{"compound": "TaNbMoAl9", "space_group": "Cm", "system": "neutral Ta-on-Al antisite (next to 8 Al, 3 Mo and 1 Ta), 36-atom cell", "method": "DFT (r2SCAN)", "mean outward shift of the defect site's first shell of neighbours [Å]": 0.013, "largest shift of a host atom [Å]": 0.140}
{"compound": "Y₂Zn₄GaAl₃", "space_group": "P4̄m2, no. 115", "system": "Cd replacing Ga, on 1 of 4 sublattice sites", "method": "DFT-PBEsol", "substitution energy [eV]": 0.46}